Computed values

Q: What does DFT (PBE) give for V2MnCoP2 [R3m]?
A: The lowest zone-centre optic mode frequency (negative when imaginary) is 172.4 cm^-1.

Q: What does HSE06@PBE give for ZnHgI4 [P-4m2] (-1.6% uniaxial strain along [100])?
A: The theoretical E_gap is 2.5 eV.

Task: estimate the DFT (PBEsol) result for YGaSn [P-62m, No. 189].
Answer: average volume per atom 23 Å³ per atom

Task: estimate the GW (G0W0 from PBEsol) result for ordered Sn0.125Si0.875 [P-43m, No. 215] (under biaxial strain of +0.5% in the (001) plane).
Answer: theoretical E_gap 0.6 eV

Q: What does MACE-MPA-0 (machine-learned potential) give for Li2BiNbO6 [P4/m, No. 83]?
A: The average volume per atom is 13 Å³ per atom.

Task: estimate the PET-OMat-S (machine-learned potential) result for HgGeSeTe [P4/mmm, No. 123].
Answer: average volume per atom 26 Å³ per atom

Task: estimate the DFT (PBE) result for Sn3Si2C3 [Amm2] (at 3 GPa).
Answer: density of states N(E) averaged over approximately E_F ± 0.2 eV 0.382 states/eV per atom

Q: What does DFT (PBEsol) give for ordered Ba0.5Sr0.5HfO3 [Fm-3m, No. 225] (under biaxial strain of -1.5% in the (001) plane)?
A: The strain energy is 8.693 meV/atom and the mean in-plane stress (negative in compression) is -6.527 GPa.